bond scission in a free Mo(CO)5(PF3) molecule to form Mo(CO)4(PF3) and CO
functional: r2SCAN-D4//ωB97X-D3(BJ)
remark: not checked against measurements
BDE(0 K): 1.79 eV

molecular O2 at an interstitial site in a-In-Zn-O (In:Zn atomic ratio 2:1), avg. of sites next to voids, EC − EF = 0, ref. O2(g)
functional: r2SCAN meta-GGA
remark: a learned potential made the glass; not checked against measurements, and a related check on crystals missed; without dispersion
E_f (q = 0): 0.84 eV
E_f (q = -1): 0.46 eV
E_f (q = -2): 0.36 eV

the reaction N2H4* → 2 NH2* on Mo(110) precovered with 10.7 O per nm², 1.12 nm² cell
functional: harmonic transition-state theory on optB88-vdW//rev-vdW-DF2
remark: the same calculation in rev-vdW-DF2 missed its lab check on clean surfaces' barriers; the layer has a lower arrangement that the search missed
log10 of the rate constant of the forward reaction in s⁻¹ at 200 °C: 5.5
log10 of the rate constant of the forward reaction in s⁻¹ at 300 °C: 6.9
log10 of the rate constant of the forward reaction in s⁻¹ at 400 °C: 7.9
log₁₀(k_−1/s⁻¹), reverse step, per site with θ = 1 for each reacting adsorbate, T = 300 °C: -13.6

the gas-phase dissociative electron attachment e⁻ + Te(CF3)2 → Te(CF3)⁻ + CF3
functional: ωB97M-V//ωB97X-D3(BJ)
remark: not checked against measurements
thermochemical threshold at 0 K: -0.42 eV